Calculated properties

## rhombohedral H₆SeSBr₂ (#160), +1% biaxial strain in (0001), no Poisson relaxation
r2SCAN+D3(BJ) results
remark: doubtful: it relaxed to a cell whose proportions differ from the given one's by over 8%
m_h* (harmonic average over directions): 0.869 m_e
strain energy per atom: 0.368 meV atom⁻¹
avg. in-plane stress (+ = tension): 0.537 GPa

## monoclinic Mg₃Zn₂CdS₃Se₃ (#8)
r²SCAN results
m_h* (harmonic average over directions): 0.524 m_e

## monoclinic C₈H₁₈N₂O₄ (#12)
r2SCAN+D3(BJ) results
remark: doubtful
m_h* (harmonic average over directions): 3.756 m_e

## Mg8Te3Se5 (Cm)
rVV10 results
m_h* (harmonic average over directions): 0.419 m_e

## RbSeO2F (P21/m)
r²SCAN results
remark: doubtful
m_h* (harmonic average over directions): 3.953 m_e

## HfZrPdS6 (P1)
WC results
remark: doubtful
m_h* (harmonic average over directions): 1.270 m_e

## orthorhombic CH₄N₂Se (#26)
TASK results
remark: doubtful
m_h* (harmonic average over directions): 1.367 m_e

## rhombohedral C₃H₁₂AlN (#160), (112̄0)-plane biaxial strain: +2.4%
r²SCAN results
m_h* (harmonic average over directions): 3.446 m_e

## monoclinic SnGeSTe (#6), uniaxially strained by +1.5% along [010]
GGA-PBEsol results
m_h* (harmonic average over directions): 0.242 m_e

## monoclinic C₉H₃Cl₂NO₂S (#15), P = 3 GPa
HSE06+D3 results
remark: doubtful
m_h* (harmonic average over directions): 3.990 m_e

## orthorhombic cadmium fluoride (CdF₂) (#62)
BLYP results
remark: doubtful
m_h* (harmonic average over directions): 5.464 m_e

## monoclinic Pb₂H₇NS (#9)
rVV10 results
m_h* (harmonic average over directions): 0.894 m_e

## MgCdGe2As4 (P1)
GGA-PBEsol results
remark: doubtful: the gap is so narrow that the bands may be inverted
m_h* (harmonic average over directions): 0.051 m_e

## rhombohedral CB₄Cl₆O (#160)
r2SCAN+D3(BJ) results
remark: doubtful
m_h* (harmonic average over directions): 6.175 m_e

## cubic aluminum nitride (AlN) (#225), uniaxially strained by -1.5% along [001]
rVV10 results
m_h* (harmonic average over directions): 0.598 m_e
strain energy per atom: 1.924 meV atom⁻¹
axial stress under uniaxial loading (tensile positive): -4.876 GPa

## triclinic ZnAl₃AsSe₄ (#1)
r²SCAN results
m_h* (harmonic average over directions): 0.473 m_e

## orthorhombic Pb₅Se₂S₂Te (#71)
GAM results
m_h* (harmonic average over directions): 0.167 m_e

## triclinic CuPtF₆ (#2)
HSE results
remark: doubtful
m_h* (harmonic average over directions): 4.817 m_e

## Pb4O2TeSe (Amm2)
WC results
m_h* (harmonic average over directions): 0.456 m_e

## monoclinic C₆H₃I₃ (#15)
r2SCAN+D3(BJ)+SOC results
m_h* (harmonic average over directions): 1.428 m_e

## monoclinic C₃H₃BrN₂O₃ (#11)
r2SCAN+D3(BJ) results
remark: doubtful
m_h* (harmonic average over directions): 2.803 m_e

## coesite (silica) (#15), +1.6% biaxial strain in (010), no Poisson relaxation
GGA-PBEsol results
m_h* (harmonic average over directions): 5.003 m_e
strain energy per atom: 4.083 meV atom⁻¹
avg. in-plane stress (+ = tension): 3.900 GPa

## orthorhombic CaMgSn₂O₆ (#31)
GGA-PBEsol results
remark: doubtful
m_h* (harmonic average over directions): 1.888 m_e

## monoclinic Cu₂HgHfS₃Se (#8)
GGA-PBEsol results
remark: doubtful
m_h* (harmonic average over directions): 0.576 m_e

## cubic lithium hexafluoroantimonate (LiSbF₆) (#225)
r²SCAN results
remark: doubtful
m_h* (harmonic average over directions): 2.996 m_e

## trigonal LaHfPO₆ (#149)
GGA-PBEsol results
m_h* (harmonic average over directions): 1.169 m_e
polycrystalline shear modulus in the Voigt-Reuss-Hill approximation: 63.65 GPa
VRH Young's modulus: 168.9 GPa
elastic modulus C11: 307.2 GPa
elastic modulus C12: 158.3 GPa

## orthorhombic Cd₃ZnS₂Te₂ (#25)
r²SCAN results
m_h* (harmonic average over directions): 0.268 m_e

## rhombohedral Ge₇SSe₅Te (#160)
r²SCAN results
m_h* (harmonic average over directions): 0.440 m_e

## triclinic Ag₂HgSiSeTe₃ (#1)
EV93 results
remark: doubtful
m_h* (harmonic average over directions): 0.390 m_e

## C3H6O (P21/c)
r2SCAN+D3(BJ) results
remark: doubtful
m_h* (harmonic average over directions): 6.061 m_e

## rhombohedral CdIn₂SiO₆ (#146), +4.5% [0001] uniaxial strain, lateral dimensions fixed
r²SCAN results
remark: doubtful
m_h* (harmonic average over directions): 2.475 m_e

## monoclinic selenium (Se) (#4)
rev-vdW-DF2 results
remark: doubtful
m_h* (harmonic average over directions): 0.458 m_e
experiment: Se (trigonal, P3121): hole mass = 1.4 m_e (density-of-states)